Computed values

- AgCuZnGeTe4 [I-4]: GGA-PBEsol D(E) averaged from about 0.2 eV below to about 0.2 eV above EF 0.122 states/eV per atom, G_Hill 19.22 GPa, E_Hill 51.39 GPa, elastic modulus C11 69.22 GPa, elastic modulus C12 43.13 GPa, elastic modulus C13 44.78 GPa